At the HISS level, O_i near the SiO2/4H-SiC interface, polar (0001) and (000-1) faces (0.3 Å into the 4H-SiC from interface 1, the Si face, (0001), of 4H-SiC against SiO2, bonded to 1 C + 1 Si at charge 0, bonded to 4 Si at charge -2) (remark: one site in one model; a metastable level in HSE06; its depth differs with its charge; the same calculation in HSE06 missed its lab check) shows an ε(-1/-2) − E_VBM, 4H-SiC of 1.30 eV.